First-principles data

Within r2SCAN meta-GGA, fluorine at an interstitial site in NiCo3 (P6_3/mmc) is found to have a binding energy of one added F atom of -0.91 eV, a volume that one added F atom takes up of 15.8 Å³ and a change of the cell's net moment with one F atom added of 2.13 μB.
Within r2SCAN meta-GGA, fluorine at an interstitial site in V2Ti2C3 (C2/m) is found to have a binding energy of one added F atom of 2.89 eV, a volume that one added F atom takes up of 6.1 Å³ and a change of the cell's net moment with one F atom added of 0.00 μB.
Within r2SCAN meta-GGA, fluorine at an interstitial site in D03 WTa3 is found to have a binding energy of one added F atom of 0.99 eV, a volume that one added F atom takes up of 10.3 Å³ and a change of the cell's net moment with one F atom added of 0.00 μB.
Within r2SCAN meta-GGA, interstitial F in Rh7B3 (P63mc) is found to have a binding energy of one added F atom of -0.76 eV, a volume that one added F atom takes up of 11.3 Å³ and a change of the cell's net moment with one F atom added of 0.00 μB.